Computed values

When tetragonal RuAgSn4 [No. 97] is calculated with r2SCAN+rVV10, the total magnetic moment per atom is 0.0 Bohr magnetons per atom.
When Lu2Zr2O7 [C2/m] is calculated with PBE0, the formation energy per atom is -3.6 eV per atom.
When gallite (CuGaS2) is calculated with B3LYP, of the electrons alone, at long wavelengths, the optical anisotropy Δn is 0.002 and the real part of the refractive index is 2.538. When CuGaS2 (I-42d) is measured, the size of the birefringence is 0.0057 (ne < no) and the refractive index is 2.67 (chalcopyrite).
When trigonal Rh7Pt2 [No. 162] is calculated with r2SCAN, the width of the photon-energy range with indefinite permittivity is 0.00 eV, the C*ab is 3, the lightness L* is 92, the a* is 0.00, the yellowness (b*) is 3 and the smallest principal plasma frequency ħω_p is 7.87 eV.
We ran r2SCAN+rVV10 on the (101) monoclinic Zr2Nb2C3 surface [No. 12] and found that its work function Φ is 3.7 eV.
We ran r2SCAN+U on tetragonal Sr2GaTaO6 [No. 87] and found that its total magnetic moment per atom is 0.0 Bohr magnetons per atom.
We ran r2SCAN+rVV10 on monoclinic AgMgInTe3 [No. 8] and found that its r2SCAN Boltzmann-transport lattice thermal conductivity κl along the best-conducting direction at 300 K is 1.88 W m⁻¹ K⁻¹.
When tetragonal Al2GeTe [No. 122] (temperature: 300, mass of: Al, mass: 69.7) is calculated with Boltzmann equation in the hybrid HSE06, with Al's mass set to 69.7, the wave-like tunneling fraction of κL at 300 K from the HSE06 Boltzmann transport equation with one element's atomic mass altered is 1.06 %, the Γ_4ph/Γ_total of heat-carrying modes (300 K, BTE, HSE06, modified mass for one element) is 9.7 %, the κL-weighted median phonon MFP at 300 K (HSE06 BTE, one element's atomic mass modified) is 123.4 nm, the κL along a at 300 K (HSE06 BTE, one element's mass changed) is 13.63 W m⁻¹ K⁻¹, the κL along b at 300 K (BTE, HSE06, one element's mass modified) is 13.63 W m⁻¹ K⁻¹ and the c-axis lattice thermal conductivity κl at T = 300 K from Boltzmann transport with the HSE06 hybrid functional and a modified mass for one element is 13.27 W m⁻¹ K⁻¹.